First-principles data

Calculations on sodium telluride (NaTe) (P63/mmc, #194) with PBE yield a magnetic moment per atom of 0.00 Bohr magnetons per atom.
Calculations on copper beryllium indium sulfide (CuBeInS3) (Cc, #9) with r2SCAN yield a formation energy per atom of -0.80 eV per atom.
Calculations on potassium copper antimonide (K5CuSb2) (R-3m, #166) with HSE06 yield a theoretical Eg (direct) of 1.56 eV.
With r2SCAN, we obtain for lithium copper manganese telluride (Li3CuMn2Te4) (P-42m, #111) a volume per atom of 25.6 Å^3/atom.
With r2SCAN+rVV10, we obtain for rubidium lithium vanadium iodide (Rb2LiVI6) (C2/m, #12) (remark: the magnetic order is undecided) a magnetic moment per atom of 0.00 Bohr magnetons per atom.
Calculations on Cs6K20NaF27 (Fm-3m) with HSE06 yield a theoretical Eg (direct) of 7.62 eV and a ρ of 3.11 g/cc.
Calculations on γ-K2CO3 with r2SCANh yield a formation energy per atom of -1.92 eV per atom. Measurements on it find a formation enthalpy of -273.93 kcal/mol (monoclinic).
Calculations on Cs2FeO(PO4) (Ama2, #40) with r2SCAN+U yield a volume per atom of 19.3 Å^3/atom.
Calculations on copper cobalt manganese fluoride (CuCoMnF6) (P1, #1) with r2SCAN+U yield a volume per atom of 12.3 Å^3/atom.
With r2SCAN, we obtain for Cs3CuBr2F3 (P-1) a formation energy per atom of -2.17 eV per atom.
With r2SCAN+U, we obtain for cubic perovskite TlNiF3 a largest site-resolved magnetic moment of 1.75 μB, a Js of 0.00 T and an energetic preference for ferromagnetism over the lowest-lying alternative ordering of -60 meV per magnetic atom. In the lab, TlNiF3 (6H, P63/mmc) shows a saturation moment per atom of 0.084 μB (77 K).
With r2SCAN, we obtain for the Lu-Fe-Co compound LuFeCo (Cmcm, #63) a formation energy per atom of -0.18 eV per atom.
With r2SCAN, we obtain for chromium vanadium oxide (Cr3V2O8) (P1, #1) a magnetic moment per atom of 0.00 Bohr magnetons per atom.
With r2SCAN+U, we obtain for Cs2NiO2(O2) (C2/m, #12) a formation energy per atom of -1.08 eV per atom.
Calculations on lead lutetium niobium oxide (Pb2LuNbO6) (R3, #146) (compare: mixture) with RPBE against the same mixture yield a RPBE energy relative to the mixture of competing phases of 41 meV/atom.
Calculations on sodium manganese chloride (Na2MnCl6) (R3, #146) with r2SCAN+U yield a ρ of 2.41 g/cc.